Computed values

crystal  system  functional  remark  result
methylated amorphous SiO$_{2}$ with 2.8 Si-CH$_{3}$/nm² and 1.4 OH/nm² (model of SiOCH)  reaction O-H* + MoO2Cl2 → O-MoO2Cl* + HCl at a full inhibitor layer of acetylacetone (enol) (bound by Hacac + OH* → C5H7O2* + H2O; 0.7 per nm²), 1.45 nm² slab cell, gas phase at 10 Pa  transition-state theory on rev-vdW-DF2//r²SCAN+rVV10  not checked against measurements; one patch of a glass that a learned potential made; the slab may have a lower form; with estimated vibrations  Arrhenius activation energy of the reaction from the adsorbed state (400 °C) 1.81 eV; log10 of the rate constant of the reaction from the adsorbed state in s⁻¹ (400 °C) -1.2; log10 of the reverse rate constant in s⁻¹ (400 °C) 5.3; log10 of the reaction probability per collision (400 °C) -15.7
amorphous Si$_{3}$N$_{4}$ film surface with NH$_{2}$ and NH site densities of 4.3 and 4.3 nm⁻², respectively  reaction [C5H7O2]* + Mo(MeCp)(CO)2(NO) → [C5H7O2]Mo(MeCp)(CO)(NO)* + CO (Mo(MeCp)(CO)2(NO) = dicarbonyl(methylcyclopentadienyl)(nitrosyl)molybdenum) at a full inhibitor layer of acetylacetone (enol) (bound by Hacac + NH2* → C5H7O2* + NH3; 3.4 per nm²), less one molecule per cell,, 1.16 nm² slab cell, gas phase at 10 Pa  transition-state theory on r²SCAN+rVV10  not checked against measurements; an unconfirmed saddle; its edge-sharing tetrahedra may be unusually reactive; one patch of a glass that a learned potential made; the slab has a lower form; with estimated vibrations  Arrhenius activation energy of the reaction from the adsorbed state (250 °C) 1.65 eV; log10 of the prefactor of the reaction from the adsorbed state in s⁻¹ (250 °C) 13.1; log10 of the rate constant of the reaction from the adsorbed state in s⁻¹ (250 °C) -2.8; log10 of the reverse rate constant in s⁻¹ (250 °C) 5.3; log10 of the reaction probability per collision (250 °C) -13.8
bare Ru(0001)  reaction [C6H17N2Si]* + Ru(PhEt)(Et-chd) → [C6H17N2Si]Ru(PhEt)* + Et-chd (Ru(PhEt)(Et-chd) = (1-ethyl-1,4-cyclohexadiene)(ethylbenzene)ruthenium) at a full inhibitor layer of bis(dimethylamino)dimethylsilane (bound by SiMe2(NMe2)2 → SiC6H17N2* + ½ H2; 1.9 per nm²), 1.57 nm² cell, gas at 10 Pa  transition-state theory on optB88-vdW//r²SCAN+rVV10  not checked against measurements; from a constrained structure, not a true saddle; with estimated vibrations  Arrhenius activation energy of the reaction from the adsorbed state (250 °C) 2.78 eV; log10 of the rate constant of the reaction from the adsorbed state in s⁻¹ (250 °C) -11.7; log10 of the reverse rate constant in s⁻¹ (250 °C) 2.0; log10 of the reaction probability per collision (250 °C) -22.5